compound; space group; functional; result
monoclinic potassium indium gallium bromide K₂InGaBr₄; P2/m, No. 10; r2SCAN+rVV10; "minimum gallium–bromine bond distance d_min 3.19 Å; minimum potassium–bromine bond distance d_min 3.21 Å; minimum indium–bromine bond distance d_min 3.27 Å"
Na2TlTbCl6; R3; r2SCAN+rVV10; "minimum terbium–chlorine bond distance d_min 2.65 Å; minimum sodium–chlorine bond distance d_min 2.71 Å; minimum thallium–chlorine bond distance d_min 3.06 Å"
rhombohedral uranium plutonium oxide UPu₆O₁₂; R3̄, No. 148; DFT (r2SCAN); "minimum uranium–oxygen bond distance d_min 2.17 Å; minimum plutonium–oxygen bond distance d_min 2.28 Å"
ScHfTi; Cmcm; DFT (r2SCAN); "minimum hafnium–titanium bond distance d_min 2.98 Å; minimum scandium–hafnium bond distance d_min 3.10 Å"
monoclinic Ca₂OClF; C2/m, No. 12; DFT (r2SCAN); "minimum calcium–oxygen bond distance d_min 2.12 Å; minimum calcium–fluorine bond distance d_min 2.27 Å; minimum calcium–chlorine bond distance d_min 2.88 Å"
GdBiSe3; R3m; r2SCAN+rVV10; "minimum gadolinium–selenium bond distance d_min 2.78 Å; minimum bismuth–selenium bond distance d_min 2.84 Å"
tetragonal lanthanum iridium gold germanide La₂IrAu₃Ge₄; P4mm, No. 99; DFT (r2SCAN); "minimum iridium–germanium bond distance d_min 2.42 Å; minimum gold–germanium bond distance d_min 2.50 Å; minimum lanthanum–germanium bond distance d_min 3.32 Å; minimum lanthanum–gold bond distance d_min 3.38 Å"
monoclinic lithium holmium erbium telluride Li₃HoEr₂Te₆; C2/m, No. 12; r2SCAN+rVV10; "minimum lithium–tellurium bond distance d_min 3.01 Å; minimum erbium–tellurium bond distance d_min 3.04 Å; minimum holmium–tellurium bond distance d_min 3.05 Å"